First-principles data

DFT-r2SCAN predicts that ZrTi2Co (P4/mmm, no. 123) has a Ti–Co nearest-neighbor distance of 2.61 Å and a Zr–Ti nearest-neighbor distance of 3.01 Å.
DFT-r2SCAN predicts that Pd9Al2Sb (P4/mmm, no. 123) has a Pd–Al nearest-neighbor distance of 2.71 Å, a distance between nearest palladium atoms of 2.73 Å and a Pd–Sb nearest-neighbor distance of 2.78 Å.
DFT-r2SCAN gives FeRu4Al3 (P4/mmm, no. 123) a Fe–Ru nearest-neighbor distance of 2.57 Å and a Ru–Al nearest-neighbor distance of 2.57 Å.
DFT-r2SCAN gives La2RhCu3 (Pmm2, no. 25) a distance between nearest copper atoms of 2.42 Å, a Rh–Cu nearest-neighbor distance of 2.51 Å, a La–Cu nearest-neighbor distance of 3.09 Å and a La–Rh nearest-neighbor distance of 3.11 Å.
DFT-r2SCAN gives CuAuZn4 (C2/m) a distance between nearest zinc atoms of 2.65 Å, a Cu–Zn nearest-neighbor distance of 2.67 Å and an Au–Zn nearest-neighbor distance of 2.68 Å.
DFT-r2SCAN gives FeNi14Ru (Amm2) a distance between nearest nickel atoms of 2.46 Å, a Fe–Ni nearest-neighbor distance of 2.47 Å and a Fe–Ru nearest-neighbor distance of 2.49 Å.
DFT-r2SCAN gives Zr5NbRh4 (P4/mmm, no. 123) a Zr–Rh nearest-neighbor distance of 2.80 Å and a Zr–Nb nearest-neighbor distance of 2.94 Å.
DFT-r2SCAN predicts that Sc2Zr3Zn3 (Immm, no. 71) has a Sc–Zn nearest-neighbor distance of 2.82 Å and a Zr–Zn nearest-neighbor distance of 2.87 Å.
DFT-r2SCAN gives RhCuZn4 (Cmcm) a distance between nearest zinc atoms of 2.57 Å, a Rh–Zn nearest-neighbor distance of 2.59 Å and a Cu–Zn nearest-neighbor distance of 2.60 Å.
DFT-r2SCAN predicts that Ta4WRu3 (I4/mmm, no. 139) has a Ta–Ru nearest-neighbor distance of 2.72 Å and a Ta–W nearest-neighbor distance of 2.74 Å.
DFT-r2SCAN predicts that BaCu3Zn2 (P6/mmm, no. 191) has a Cu–Zn nearest-neighbor distance of 2.54 Å and a Ba–Zn nearest-neighbor distance of 3.25 Å.
DFT-r2SCAN predicts that Y5Ru2Au (I4/mcm, no. 140) has an Y–Ru nearest-neighbor distance of 2.81 Å and an Y–Au nearest-neighbor distance of 3.22 Å.
r2SCAN+rVV10 gives Rb2Cu2Cl5 (Ima2) a Cu–Cl nearest-neighbor distance of 2.26 Å and a Rb–Cl nearest-neighbor distance of 3.12 Å.
DFT-r2SCAN gives NbSiP (P4/nmm, no. 129) a distance between nearest silicon atoms of 2.42 Å and a Nb–P nearest-neighbor distance of 2.62 Å.
DFT-r2SCAN predicts that Sr2Pt2Cd (Immm, no. 71) has a distance between nearest platinum atoms of 2.71 Å, a Pt–Cd nearest-neighbor distance of 2.80 Å and a Sr–Pt nearest-neighbor distance of 3.19 Å.
DFT-r2SCAN predicts that Ba5Au6 (Cmmm, no. 65) has a distance between nearest gold atoms of 2.79 Å and a Ba–Au nearest-neighbor distance of 3.30 Å.
DFT-r2SCAN predicts that Zr3Ru4Ga (P4/mmm, no. 123) has a Ru–Ga nearest-neighbor distance of 2.69 Å and a Zr–Ru nearest-neighbor distance of 2.76 Å.
r2SCAN+rVV10 predicts that NaCa2ScTe4 (P2/m, no. 10) has a Sc–Te nearest-neighbor distance of 2.95 Å, a Na–Te nearest-neighbor distance of 3.07 Å and a Ca–Te nearest-neighbor distance of 3.09 Å.
r2SCAN+rVV10 gives C13H12O6 (P2_1, no. 4) a H–O nearest-neighbor distance of 0.98 Å, a C–H nearest-neighbor distance of 1.08 Å, a C–O nearest-neighbor distance of 1.21 Å and a distance between nearest carbon atoms of 1.39 Å.
DFT-r2SCAN gives Ca8Rh2Ga (Cm, no. 8) a Ca–Rh nearest-neighbor distance of 2.93 Å and a Ca–Ga nearest-neighbor distance of 3.18 Å.
DFT-r2SCAN predicts that YTi4Ru5 (P4/mmm, no. 123) has a Ti–Ru nearest-neighbor distance of 2.60 Å and an Y–Ru nearest-neighbor distance of 2.95 Å.
r2SCAN+rVV10 gives SrYInBr6 (P-31c, no. 163) an Y–Br nearest-neighbor distance of 2.80 Å, a Sr–Br nearest-neighbor distance of 3.03 Å and an In–Br nearest-neighbor distance of 3.25 Å.
DFT-r2SCAN predicts that Ti8PdSn2 (C2/m, no. 12) has a Ti–Pd nearest-neighbor distance of 2.61 Å, a distance between nearest titanium atoms of 2.69 Å and a Ti–Sn nearest-neighbor distance of 2.85 Å.
r2SCAN+rVV10 predicts that YScI4 (P2/m) has a Sc–I nearest-neighbor distance of 2.97 Å and an Y–I nearest-neighbor distance of 3.04 Å.
r2SCAN+rVV10 predicts that C9H10NO12Tb (P-1) has a H–O nearest-neighbor distance of 0.97 Å, a H–C nearest-neighbor distance of 1.09 Å, a C–O nearest-neighbor distance of 1.23 Å, a N–C nearest-neighbor distance of 1.33 Å, a distance between nearest carbon atoms of 1.39 Å and a Tb–O nearest-neighbor distance of 2.32 Å.
r2SCAN+rVV10 predicts that TlInPaCl6 (P-31c) has a Pa–Cl nearest-neighbor distance of 2.65 Å, an In–Cl nearest-neighbor distance of 3.15 Å and a Tl–Cl nearest-neighbor distance of 3.17 Å.
DFT-r2SCAN gives SrMg5Pd2 (Immm, no. 71) a Mg–Pd nearest-neighbor distance of 2.60 Å and a Sr–Pd nearest-neighbor distance of 3.36 Å.
DFT-r2SCAN predicts that Ca8Mg2Ni (C2/m, no. 12) has a Ca–Ni nearest-neighbor distance of 2.77 Å, a distance between nearest calcium atoms of 3.35 Å and a Ca–Mg nearest-neighbor distance of 3.39 Å.
DFT-r2SCAN predicts that MnCoPt6 (C2/m, no. 12) has a Co–Pt nearest-neighbor distance of 2.73 Å, a distance between nearest platinum atoms of 2.74 Å and a Mn–Pt nearest-neighbor distance of 2.75 Å.
r2SCAN+rVV10 gives ordered Cs0.5Rb0.5YS2 (P-6m2, no. 187) an Y–S nearest-neighbor distance of 2.76 Å, a Rb–S nearest-neighbor distance of 3.30 Å and a Cs–S nearest-neighbor distance of 3.45 Å.
DFT-r2SCAN predicts that VNiRuGa (I-4m2) has a Ni–Ga nearest-neighbor distance of 2.58 Å, a V–Ni nearest-neighbor distance of 2.58 Å and a V–Ru nearest-neighbor distance of 2.58 Å.
DFT-r2SCAN gives CaPd14Bi (P4/mmm, no. 123) a distance between nearest palladium atoms of 2.77 Å, a Ca–Pd nearest-neighbor distance of 2.82 Å and a Pd–Bi nearest-neighbor distance of 2.82 Å.